monoclinic ZrO2 in P21/c, Cl on O's site next to Ta on Zr's site, charge -1, spin 1/2, on the O site with 3 Zr at a mean 2.09 Å, about C1 symmetry, nucleus: Ta with 6 O at 2.09 to 2.32 Å and 1 Cl at 2.39 Å, part of the defect and with the most spin by HSE06 (remark: transition-metal guests' couplings missed their lab check; this charge is never the stable one; much of the isotropic part may be the PAW potential's error; the PAW potential made test molecules' isotropic parts too large; the orbital term is left out, and may be large; the isotropic part lacks core polarization; in a test radical the isotropic part was over 25% off the all-electron value) => isotropic ¹⁸¹Ta hyperfine coupling a -467 MHz